Simulation summary

Within r²SCAN, hcp Ru (101̄2)[12̄10] symmetric tilt grain boundary containing Ar (0.69 nm² per solute atom) (remark: not checked against measurements) is found to have a free surface segregation energy E_seg (bulk Ru substitutional reference, most stable site on either fracture surface, exothermic negative) of -9.08 eV.